According to r2SCAN, a Bi-vacancy complex in c-Si (total magnetization (μB): 1 for q = 0, 2 for q = -1) (remark: the spin is unsure; may be a broken-symmetry spin state; such values missed their lab check) has a PL band width W(0 K) for electron capture by the 0 state of 0.07 eV and an emission FWHM at 0 K for hole capture in charge state -1 of 0.08 eV. According to HSE06, Os incorporated on the Si sublattice in β-Si$_{3}$N$_{4}$ (total magnetization (μB): 0 for q = 0, 1 for q = -1) (remark: such values missed their lab check) has a PL band width W(0 K) for electron capture by the 0 state of 0.51 eV and an emission FWHM at 0 K for hole capture in charge state -1 of 0.52 eV. At the DD-r2SCAN level, the complex formed by a vacancy on the O sublattice and Nb incorporated on the Hf sublattice in monoclinic HfO$_{2}$ (at the O site with 4 Hf neighbors (average distance 2.20 Å), spin moment 0 μB in the +1 charge state and 1 μB in the 0 charge state) (remark: such values missed their lab check) shows a PL band width W(0 K) for electron capture by the +1 state of 0.50 eV. At the HSE06 level, Re on Si's site in 4H-SiC [P63mc] (on the quasi-cubic site of Si, net spin 1 μB at charge +2 and 2 μB at charge +1) (remark: such values missed their lab check) shows a PL band width W(0 K) for electron capture by the +2 state of 0.41 eV. According to HSE06, Li on Ga's site in wurtzite GaN [P63mc] (net spin 1 μB at charge -1 and 0 μB at charge -2) (remark: such values missed their lab check) has a PL band width W(0 K) for electron capture by the -1 state of 0.47 eV. According to HSE06, the K interstitial in α-quartz SiO$_{2}$ (total spin moment of 1 μB in the 0 charge state and 0 μB in the -1 charge state, with a metastable structure in the -1 charge state) (remark: one charge is never the lowest (negative U); such values missed their lab check) has an emission FWHM at 0 K for hole capture in charge state -1 of 0.75 eV. At the HSE06 level, a N-on-Al antisite defect in wurtzite AlN (total spin moment of 0 μB in the 0 charge state and 1 μB in the -1 charge state, with a metastable structure in the -1 charge state) (remark: a lower electronic state was found; such values missed their lab check) shows an emission FWHM at 0 K for hole capture in charge state -1 of 0.43 eV. At the r2SCAN level, Se on O's site in alpha-Al2O3 [R-3c] (net spin 1 μB at charge +1 and 0 μB at charge 0) (remark: one charge is never the lowest (negative U); such values missed their lab check) shows a PL band width W(0 K) for electron capture by the +1 state of 0.71 eV.